Computed values

[r²SCAN+rVV10] aminated monoclinic HfO2(001) slab with 3.8 NH2 and 3.8 OH per nm², both in bridge sites, O atom (in OH; bonded to H, and to 2 Hf of the surface) of reacted H2O (split into OH (on Hf) and H (on N)), adsorbed at an areal density of 0.95/nm² (remark: the surface is metastable, as it has a lower form; other products may be lower): bond length O-H = 0.96 Å, shortest bond length O-Hf (to the surface) = 2.15 Å, longest bond length O-Hf (to the surface) = 2.21 Å, height above the adsorbate-free surface's top heavy atom = -0.1 Å
[HSE06-D3(BJ)//r²SCAN+rVV10] α-cristobalite SiO2(101) slab with 4.9 single Si–OH groups per square nanometer of surface, reaction O-Ga(NMe2)2* + NH3 → O-Ga(NH2)(NMe2)* + HNMe2 (co-reactant's ligand exchange; following O-H* + Ga(NMe2)3 → O-Ga(NMe2)2* + HNMe2; the grafted Ga is bonded to one O and one OH of the surface), 1.63 nm² supercell (remark: r2SCAN+rVV10 missed its lab check on barriers; a barrierless path may exist; a higher saddle may lie on the way; the path ends above the lowest product, and the step's own rise may be far lower; the saddle covers only a later part of the step): overall barrier (largest rise from any state to a later one, desorption included) = 1.37 eV
[rev-vdW-DF2] β-Si3N4(10-10) with NH2 and NH coverages of 4.5 and 4.5 nm⁻², band of the antisymmetric N-H stretch of hydrogen-bonded NH2 bonded to Si (one mode per cell) at the reacting site after the step N-H* + SiMe3(NMe2) → N-SiMe3* + HNMe2, cell area 1.3 nm² (remark: the product may have lower forms): mean length of the stretching bonds = 1.023 Å
[RPBE-D3//r²SCAN+rVV10] trisilylamine adsorbed on GaN(0001), with NH2 on three in four of the top Ga atoms and NH3 on the rest, not dissociated, surface concentration 0.95E14 cm-2 (remark: not checked against measurements; the slab has an unscreened polarization field): adsorption energy (negative if bound) = -0.49 eV
[harmonic transition-state theory on rev-vdW-DF2] decomposition of surface-bound Mo(cyclo-C(CH2)CHCHCHCHCH) to adsorbed Mo and adsorbed cyclo-C(CH2)CHCHCHCHCH on molybdenum (110) (remark: this method missed its lab check on barriers; an adsorbate's ring lies on the surface, and has nearly left its metal): log10 of the forward rate constant in s⁻¹ (200 °C) = 5.9, log10 of the forward rate constant in s⁻¹ (300 °C) = 7.1, log10 of the forward rate constant in s⁻¹ (400 °C) = 7.9
[LAK ΔSCF on r²SCAN geometries] amorphous HfO2 MIM capacitor with Pt(111) electrodes, Pt atom (bonded to 1 O at 2.00 Å and 9 Pt at 2.61 to 2.99 Å; bonded to the added O; 2.3 Å into the electrode from the electrode's outer plane) at interstitial O (2.9 Å into the electrode from the electrode's outer plane) in a stack (remark: atoms' shifts narrowly missed their lab check; one small model of the interface; the stack has a lower, rebuilt form; includes a wider rearrangement of the stack): core-level Pt 4f binding-energy shift (relative to the mean line inside the electrode without the defect) = 0.54 eV
[DFT (r2SCAN)] amorphous oxide of In and Zn in the atomic ratio 1:3, O atom (bonded to 1 In and 3 Zn; 3.15 Å from the defect) at an O vacancy (charge +2; the missing O was bonded to 1 In and 3 Zn; nearest metals Zn at 2.2 Å, Zn at 2.4 Å, Zn at 2.4 Å, In at 2.6 Å and Zn at 3.1 Å) (remark: not checked against measurements; a learned potential made the glass; without the cell's charged background, about 0.2 eV higher per unit of positive charge; with the core hole its sign may differ): initial-state O 1s binding-energy shift (relative to its element's mean in the defect-free film) = -0.21 eV, initial-state O 1s binding-energy shift (relative to the same atom without the defect) = 0.11 eV
[DFT (r2SCAN)] amorphous oxide of In and Ga in the atomic ratio 1:5, Ga atom (bonded to 4 O; 2.89 Å from the defect) at interstitial H (charge -1; as a hydroxyl; nearest metals Ga at 2.4 Å, In at 2.6 Å, Ga at 2.7 Å, Ga at 2.9 Å and Ga at 2.9 Å) (remark: not checked against measurements; a learned potential made the glass; metals trap two of the electrons, and in HSE06 such forms are almost never as stable as charge +1; without the cell's charged background, about 0.2 eV higher per unit of positive charge; with the core hole its sign may differ): initial-state Ga 1s binding-energy shift (relative to its element's mean in the defect-free film) = 0.02 eV, initial-state Ga 1s binding-energy shift (relative to the same atom without the defect) = 0.24 eV
[DD-r²SCAN] silicon-I, Al-Zn pair (AlSi–ZnSi), minimum-energy configuration at every charge state: relaxation volume (charge -1, Fermi level at the valence band top) = 7.4 Å³, relaxation volume (charge -1, Fermi level at the conduction band bottom) = 10.1 Å³, slope of the formation energy with tensile biaxial strain in the (001) plane (charge -1, Fermi level at the valence band top) = -57 meV/%, slope of the formation energy with tensile strain under uniaxial stress along [110] (charge -1, Fermi level at the valence band top, minimum over orientations) = -78 meV/%, slope of the formation energy with tensile strain under uniaxial stress along [110] (charge -1, Fermi level at the valence band top, maximum over orientations) = 24 meV/%
[r²SCAN+rVV10 on rescaled r²SCAN geometries] NiSi [Pnma], P migration by the interstitial mechanism, at rest P takes a site of Si and pushes that atom out (remark: not checked against measurements; the lowest interstitial has a host atom off its site, which may take a high barrier to reach; in the undisturbed crystal it would dissolve less, bind to vacancies much more strongly and perhaps move faster; reaching this path from the most stable site may cost more): migration barrier for diffusion within the (001) plane (without zero-point energy) = 1.88 eV, migration barrier for diffusion within the (001) plane (with zero-point energy from r2SCAN) = 1.87 eV
[DFT (r2SCAN)] Ga_Hf point defect close to the interface of amorphous HfO2 on amorphous In3GaZn2O8, z = 1.9 Å into a-HfO2 (z = 0 at interface 1), bonding neighbors: 8 O (remark: one site in one model; a metastable level in HSE06; includes a wider rearrangement of the stack; involves a charge at which the stack's own anions bond to each other; not converged with the cell's size; the same calculation in HSE06 missed its lab check): transition level above valence band of amorphous In3GaZn2O8 (+1/0) = 0.67 eV
[r²SCAN+rVV10] non-crystalline Al2O3 carrying 7.2 OH per nm² of surface, Zr atom (bonded to 3 N and 5 C) of intact adsorbed ZrCp(NMe2)3, adsorbed at an areal density of 0.45/nm² (remark: one small patch, and a learned potential made the glass; the surface is metastable, as it has a lower form; at best metastable, as a reacted form is lower; a bond of the surface opens): shortest bond length Zr-N = 2.04 Å, longest bond length Zr-N = 2.36 Å, shortest bond length Zr-C = 2.51 Å, longest bond length Zr-C = 2.54 Å, height above the adsorbate-free surface's top heavy atom = 1.7 Å